Task: estimate the PBEsol ΔSCF on r2SCAN+rVV10 geometries result for a C atom (in C5H7O2; bonded to H and 2 C) of reacted acetylacetone (enol) (split into C5H7O2 (on Y) and H (on O)) on bixbyite-phase Y2O3(111) after hydroxylation, with 3.1 OH/nm² in bridging positions (surface coverage 0.52 nm⁻²) (remark: not checked against measurements; other products may be lower).
Answer: C 1s core-electron binding energy shift (ΔCEBE) from the C whose bonded neighbours are H and 2 C in gas-phase H(acac) -1.59 eV

Q: What does HSE06 ΔSCF on r2SCAN+rVV10 geometries give for a C atom (in C2H3O2; bonded to 3 H and C) of reacted acetic acid (split into C2H3O2 (on La) and H (on O)) on hydroxylated hexagonal La2O3(0001) surface at a coverage of 10.0 OH nm⁻² (surface coverage 0.83 nm⁻²) (remark: not checked against measurements; one of several forms of this termination; the surface is metastable, as it has a lower form; other products may be lower; a little less sure, as it converged slowly)?
A: The C 1s core-electron binding energy shift (ΔCEBE) relative to C bound to 3 H and C in an isolated AcOH molecule is -2.13 eV.

Q: What does r2SCAN ΔSCF on r2SCAN+rVV10 geometries give for a C atom (in CH3; bonded to 3 H, and to 3 Co of the surface) of the adsorbed product of the step InMe3 → InMe2* + Me* on bare Co(0001) (coverage 1.19 per nm²) (remark: not checked against measurements; the product may have lower forms)?
A: The work-function-corrected C 1s BE shift (adsorbate-free surface Φ added) relative to C coordinated to 3 H and one In in trimethylindium (TMI) vapor is -0.59 eV, the initial-state part of the C 1s shift (relative to C bonded to 3 H and In in gaseous InMe3, after adding the adsorbate-free surface's work function) is 2.17 eV and the final-state (screening) part of the C 1s shift (relative to C bonded to 3 H and In in gaseous InMe3, after adding the adsorbate-free surface's work function) is -2.76 eV.

Q: What does PBEsol ΔSCF on r2SCAN geometries give for a substitutional vanadium impurity in cubic diamond (carbon) (charge +1, atom: C with 3 C at 1.54 Å and 1 V at 2.07 Å, 2.1 Å from the defect) (remark: such values missed their lab check; one k-point can split like atoms by about 0.3 eV)?
A: The C 1s core-level shift relative to the perfect crystal is -0.57 eV.

Q: What does PBEsol ΔSCF on r2SCAN+rVV10 geometries give for a C atom (in C4H10Ga; bonded to 3 H and C; one of 2 alike) of reacted GaEt3 (split into C4H10Ga (on Al and N) and C2H5 (on Al)) on clean (10-10)-oriented AlN surface (surface coverage 1.08 nm⁻²) (remark: not checked against measurements; other products may be lower)?
A: The C 1s CLS (zero at C attached to 3 H and C in gas-phase Et3Ga) is 0.00 eV.

Q: What does r2SCAN ΔSCF give for the Ti–S complex (Ti_Si–S_C) in 4H-silicon carbide (4H polytype, charge +2, on the C site with 4 Si at 1.89 Å and the Si site with 4 C at 1.88 to 1.89 Å, atom: C with 3 Si at 1.85 to 1.89 Å and 1 Ti at 1.97 Å, 2.0 Å from the defect) (remark: such values missed their lab check)?
A: The C 1s core-level shift relative to the same site in the perfect crystal is 0.25 eV, the C 1s core-level shift with respect to the site-averaged pristine bulk value is 0.22 eV, the initial-state contribution to the C 1s core-level shift relative to the same site in the perfect crystal is 0.47 eV and the final-state term of the C 1s CLS (referenced to the equivalent site in the defect-free bulk) is -0.22 eV.

Q: What does r2SCAN ΔSCF on HSE06 geometries give for a C atom (bonded to 4 Si at 1.87 to 1.97 Å; 3.1 Å from the defect's centre; 1.3 Å into the 4H-SiC from the interface at the Si face (0001) of 4H-SiC) at a C vacancy (charge +2; 3.8 Å into the 4H-SiC from the interface at the Si face (0001) of 4H-SiC) in a stack of SiO2 on polar 4H-SiC surfaces (remark: atoms' shifts narrowly missed their lab check; one small model of the interface)?
A: The ΔBE (C 1s, same atom, with defect minus without) is 0.92 eV.

Task: estimate the PBEsol ΔSCF on r2SCAN+rVV10 geometries result for a C atom (bonded to H, N and C, and to Zr of the surface) of intact adsorbed pyrrole on hydroxylated monoclinic ZrO2(-111), with 4.5 bridging OH per nm² (coverage 0.75 per nm²) (remark: not checked against measurements).
Answer: core-level C 1s binding-energy shift (relative to C bonded to H, N and C in gaseous pyrrole) -1.04 eV

Task: estimate the r2SCAN ΔSCF on r2SCAN+rVV10 geometries result for a C atom (bonded to H and 2 C; one of 2 alike) of intact adsorbed (1,5-cyclooctadiene)(ethylcyclopentadienyl)iridium on clean Ir(111) (surface coverage 0.63 nm⁻²) (remark: not checked against measurements; partly dissociated, with a bond stretched by over 18%; a charge-transfer final state, so the main line may lie higher).
Answer: core-level C 1s binding-energy shift (relative to C bonded to H, 2 C and Ir in gaseous Ir(EtCp)(cod), a mean over 2 such atoms, after adding the adsorbate-free surface's work function) -0.94 eV and final-state (screening) part of the C 1s shift (relative to C bonded to H, 2 C and Ir in gaseous Ir(EtCp)(cod), a mean over 2 such atoms, after adding the adsorbate-free surface's work function) -1.93 eV

Q: What does HSE06 ΔSCF on r2SCAN+rVV10 geometries give for a C atom (bonded to 2 H and 2 C; one of 2 alike) of intact adsorbed butanal on hydroxylated monoclinic HfO2(-111), with 2.3 terminal OH and 2.3 bridging OH per nm² (coverage 0.76 per nm²) (remark: not checked against measurements; a bond of the surface opens)?
A: The core-level C 1s binding-energy shift (relative to C bonded to 2 H and 2 C in gaseous butanal, a mean over 2 such atoms) is -1.34 eV.

Q: What does HSE06 ΔSCF on r2SCAN+rVV10 geometries give for a C atom (in C8H11O2Si; bonded to H and 2 C; one of 5 alike) of the adsorbed product of the step Si-H* + SiPh(OMe)3 → Si-SiPh(OMe)2* + MeOH on 2×1-reconstructed Si(100) slab with both atoms of every dimer singly H-terminated (surface coverage 0.85 nm⁻²) (remark: not checked against measurements; the product may have lower forms; less sure, as electrons probably drifted into a level that the hole pulls down)?
A: The core-level C 1s binding-energy shift (relative to C bonded to H and 2 C in gaseous SiPh(OMe)3, a mean over 2 such atoms) is -0.84 eV.

Q: What does r2SCAN ΔSCF on r2SCAN+rVV10 geometries give for a C atom (bonded to O and Co; one of 2 alike) of intact adsorbed Co2(CO)8 on clean Cu(111) (surface coverage 1.14 nm⁻²) (remark: not checked against measurements; at best metastable, as a reacted form is lower; a charge-transfer final state, so the main line may lie higher)?
A: The core-level C 1s binding-energy shift (relative to C bonded to O and Co in gaseous Co2(CO)8, a mean over 6 such atoms, after adding the adsorbate-free surface's work function) is -2.26 eV and the final-state (screening) part of the C 1s shift (relative to C bonded to O and Co in gaseous Co2(CO)8, a mean over 6 such atoms, after adding the adsorbate-free surface's work function) is -2.23 eV.